First-principles data

formula; space group; case; theory; remark; result
L12 AuCu3; Pm-3m; In substituting for Cu, 8.33% In; r²SCAN; -; "mean distance from the doped site to its 12 nearest neighbours 2.747 Å; change in volume per atom 4.847 %"
orthorhombic Ba1 Ca1 O2; Pnma; (0 1 0)-oriented surface, slab thickness = 3.7 Å; HSEsol; -; theoretical smallest direct gap 2.362 eV
orthorhombic B4 In1 Sb5; Imm2; (1 0 0)-oriented surface, slab thickness = 7.5 Å; PBEsol; -; surface energy 0.85 J/m²
Zr3Nb5C4N4; P1; neutral Zr vacancy (next to 4 C and 2 N), 32-atom cell; r²SCAN; -; density of states within about 0.4 eV of the Fermi level 0.331 states/eV per atom
monoclinic Co1 Fe6 Mn1 Ni6 Pt2; Cm; -; HISS; -; theoretical band gap 0.00 eV
Ni1 Sn1; -; (112̄0)-oriented film, ≈14 Å thick, Sn → Sb substitution at the outermost Sn sites; HSE06; -; work function 4.78 eV
monoclinic Ag1 Cu1 Sn1 Te3; P2₁/m; -; r²SCAN; -; density of states within about 0.4 eV of the Fermi level 0.478 states/eV per atom
tetragonal Co3 Fe4 Pd1; I4₁/amd; (1 1 0)-oriented surface, slab thickness = 10.2 Å; PBEsol; -; work function 4.89 eV
trigonal Al1 As1 In3 N3; P3m1; -; AM05; -; density of states within about 0.4 eV of the Fermi level 0.070 states/eV per atom
tetragonal Co4 Fe1; I4/m; (1 1 0)-oriented surface, slab thickness = 8.8 Å; EAM (force field); -; surface energy 2.19 J/m²
cubic In1 Pt1 Zr1; F4̄3m; neutral missing Pt atom (v(Pt)), 24-atom host supercell, chemical potentials taken from the elemental phases; r2SCAN+SOC; -; defect formation energy 3.22 eV
Y2Cu3Si; Fmmm; neutral Y vacancy (next to 8 Cu and 4 Si), 36-atom cell, from the pure elements; PET-MAD-S 1.6 (machine-learned potential); -; defect formation energy 3.92 eV
La2CoAlO6; R-3; (11-20) surface, 5.4 Å film; BLYP; doubtful; ionization potential 4.60 eV
cubic Ga1 In8 Pt3; Pm3̄m; neutral missing Pt atom (v(Pt)), periodic cell with 24 atoms; PBEsol; -; density of states within about 0.4 eV of the Fermi level 0.355 states/eV per atom
L21 MnCo₂Si; -; Ti substituting for Co (Ti(Co)), 1 of 16 replaced; PBEsol; doubtful; substitution energy 0.72 eV
trigonal La2 Pd1 Pt3 Sn2; P3m1; (112̄0)-oriented surface, slab thickness = 9.2 Å; MACE-MPA-0 (machine-learned potential); -; surface energy 0.94 J/m²